DFT results

CH$_{3}$CH$_{2}$C(C)O(ads) → CH$_{3}$CHC(C)O(ads) + H(ads) on the Ru(10$\bar{1}$5) surface | rev-vdW-DF2 | transition-state C–H bond length for the bond being broken 1.48 angstrom | rigid-slab imaginary frequency at the first-order saddle point, given as a positive number 813 1/cm | transition-state net Bader charge of the adsorbate -0.99 e | ZPE correction to E$_{a}$,fwd -0.15 eV
reaction Mo(N(CH3)2)4* + O* → Mo(CH3NCH2)(N(CH3)2)3* + OH* on Mo(111) | rev-vdW-DF2 | transition-state C–H bond length for the bond being broken 1.41 angstrom | d$_{TS}$(H-O), forming bond 1.25 angstrom | rigid-slab imaginary frequency at the first-order saddle point, given as a positive number 1330 1/cm | transition-state net Bader charge of the adsorbate -1.92 e | ZPE correction to E$_{a}$,fwd -0.20 eV